DFT results

When the F-Al pair (F_O–Al_Si) in α-quartz silicon dioxide (charge +1, spin 1/2, about C1 symmetry, nucleus: O with 1 Si at 1.65 Å and 1 Al at 1.72 Å, with the most spin) is calculated with PBEsol on HSE06 geometries (remark: HSE06, which gave the structure, may spread the hole too far), the isotropic ¹⁷O hyperfine coupling a is -10.3 MHz, the axial ¹⁷O hyperfine coupling b (A∥ = a + 2b) is -45.4 MHz and the net spin on the atom (in its Voronoi cell) is 0.297 electrons.